With PET-OMat-S (machine-learned potential), we obtain for tetragonal MnCoPd₃Ni₃ intermetallic in P4̄m2 ((001) biaxial strain, ε = +1%) an average volume per atom of 13 Å³/atom.

With DFT (PBEsol), we obtain for hexagonal LaNi₄Cu intermetallic in P6̄m2 (under uniaxial strain of +0.5% in the [0001] direction) a calculated energy gap of 0.0 eV. In experiments on unstrained LaNi4Cu (Haucke compound, P6/mmm), the band gap is 0 eV (a metal, no gap).

Calculations on trigonal calcium nitride fluoride in P3̄m1 with DFT-LDA (remark: without LO-TO splitting) yield a highest-frequency Γ mode without LO–TO splitting of 546 cm^-1.

Calculations on cubic SiGa in Pm3̄m with PET-OMAD-S (machine-learned potential) yield a total-energy difference E − E_I4̄m2 of 123.0 meV atom⁻¹.